With r²SCAN+rVV10 with HSE06 band edges, we obtain for PbSe(110) on a KAs(001) substrate a VBM of the film relative to the substrate of -0.535 eV and a CBM of the film relative to the substrate of -1.57 eV.

With DFT (r2SCAN), we obtain for Fe in Cu at 600 K an intergranular segregation free energy of -0.144 eV, a ΔE_seg (deepest site) of -0.138 eV and a lattice volume expansion per solute atom of 1.30 Å^3.

With r²SCAN+rVV10 with HSE06 band edges, we obtain for LaTaO4(001) on a CuInS2(110) substrate, fit 2 a VBM of the film relative to the substrate of -2.71 eV and a CBM of the film relative to the substrate of 1.10 eV.

Calculations on CdMg2Se3 (Cc) with derived from HSE06 and from an estimate of the branch point (r²SCAN) yield an EBP − E_CBM (shifted) of -0.783 eV.

Calculations on IrP3(100) on top of Ba2SnO4(001) with r²SCAN+rVV10 yield an ideal work of separation of 1.15 J m-2, a closest atomic contact across the interface of 1.67 Å and an interfacial dipole of 3.90 eV.

With r²SCAN+rVV10, we obtain for Sb2Te3(0001) on top of cubic HfO2(111) an ideal work of separation of 0.315 J m-2, a closest atomic contact across the interface of 3.30 Å and an interfacial dipole of -0.0253 eV.

Calculations on TlInS2(0001) on top of hexagonal BN(0001) with r²SCAN+rVV10 yield an ideal work of separation of 0.204 J m-2, a closest atomic contact across the interface of 3.51 Å and an interfacial dipole of 0.250 eV.

With r²SCAN+rVV10, we obtain for Al(111) on top of MgNb2O6(100), fit 2 a closest atomic contact across the interface of 1.89 Å and an interfacial dipole of 1.77 eV.